DFT results

Within HSE06 + SOC, free carriers (electrons) in F4KMoNaO2 (P4/nmm) (remark: The electrons are so heavy that they may hop rather than move in bands, which the calculation assumes) is found to have a Seebeck coefficient at 600 K (doping 1e+18 per cm³) of -807 μV/K, a Seebeck coefficient at 600 K (doping 1e+19 per cm³) of -609 μV/K, a Seebeck coefficient at 600 K (doping 1e+20 per cm³) of -410 μV/K and a Seebeck coefficient at 600 K (doping 1e+21 per cm³) of -207 μV/K.

Within HSE06 + SOC, hole-type charge carriers in monoclinic indium monoselenide is found to have a Seebeck coefficient at 600 K (doping 1e+18 per cm³) of 540 μV/K, a Seebeck coefficient at 600 K (doping 1e+19 per cm³) of 344 μV/K, a Seebeck coefficient at 600 K (doping 1e+20 per cm³) of 170 μV/K and a Seebeck coefficient at 600 K (doping 1e+21 per cm³) of 68 μV/K.

Electrons in MgTa2N4 (Cmcm) was studied in HSE06 + SOC, where its Seebeck coefficient at 600 K (doping 1e+18 per cm³) equals -563 μV/K, its Seebeck coefficient at 600 K (doping 1e+19 per cm³) equals -366 μV/K, its Seebeck coefficient at 600 K (doping 1e+20 per cm³) equals -179 μV/K and its Seebeck coefficient at 600 K (doping 1e+21 per cm³) equals -57 μV/K.

Within HSE06 + SOC, free carriers (electrons) in Ga2Mg2Se5 (P-3m1) is found to have a Seebeck coefficient at 600 K (doping 1e+18 per cm³) of -354 μV/K, a Seebeck coefficient at 600 K (doping 1e+19 per cm³) of -171 μV/K and a Seebeck coefficient at 600 K (doping 1e+20 per cm³) of -51 μV/K.

Within r2SCAN + SOC, hole-type charge carriers in spinel tin(IV) nitride (Fd-3m) (remark: The undoped crystal's own electrons and holes change the coefficient by 10 μV/K or more up to 10¹⁹ per cm³ at 900 K, and the second set's often at heavier doping and lower temperature too. Those values, of which some even have their sign reversed, hang on the gap, and on giving electrons and holes the same relaxation time. r2SCAN usually makes a gap too narrow. HSE06 gives these bands a gap of 1.64 eV) is found to have a Seebeck coefficient at 600 K (doping 1e+18 per cm³) of 874 μV/K, a Seebeck coefficient at 600 K (doping 1e+19 per cm³) of 684 μV/K, a Seebeck coefficient at 600 K (doping 1e+20 per cm³) of 485 μV/K and a Seebeck coefficient at 600 K (doping 1e+21 per cm³) of 286 μV/K.

Within r2SCAN + SOC, hole-type charge carriers in Rb2Se2 (P-62m) (remark: The undoped crystal's own electrons and holes change the coefficient by 10 μV/K or more up to 10¹⁹ per cm³ at 900 K, and the second set's often at heavier doping and lower temperature too. Those values hang on the gap, and on giving electrons and holes the same relaxation time. r2SCAN usually makes a gap too narrow. HSE06 gives these bands a gap of 1.74 eV) is found to have a Seebeck coefficient at 600 K (doping 1e+18 per cm³) of 743 μV/K, a Seebeck coefficient at 600 K (doping 1e+19 per cm³) of 545 μV/K, a Seebeck coefficient at 600 K (doping 1e+20 per cm³) of 349 μV/K and a Seebeck coefficient at 600 K (doping 1e+21 per cm³) of 170 μV/K.

Free carriers (electrons) in LaScSe6Y2 (R3) was studied in HSE06 + SOC, where its Seebeck coefficient at 600 K (doping 1e+18 per cm³) equals -752 μV/K, its Seebeck coefficient at 600 K (doping 1e+19 per cm³) equals -554 μV/K, its Seebeck coefficient at 600 K (doping 1e+20 per cm³) equals -356 μV/K and its Seebeck coefficient at 600 K (doping 1e+21 per cm³) equals -167 μV/K.

Within r2SCAN + SOC, free carriers (electrons) in BiPtSc (F-43m) (remark: The undoped crystal's own electrons and holes change the coefficient by 10 μV/K or more up to 10¹⁹ per cm³ at 300 K, up to 10²⁰ at 600 K and up to 10²⁰ at 900 K, and the second set's often at heavier doping and lower temperature too. Those values hang on the gap, and on giving electrons and holes the same relaxation time. HSE06 gives these bands no gap) is found to have a Seebeck coefficient at 600 K (doping 1e+18 per cm³) of -3 μV/K, a Seebeck coefficient at 600 K (doping 1e+19 per cm³) of -39 μV/K, a Seebeck coefficient at 600 K (doping 1e+20 per cm³) of -123 μV/K and a Seebeck coefficient at 600 K (doping 1e+21 per cm³) of -92 μV/K.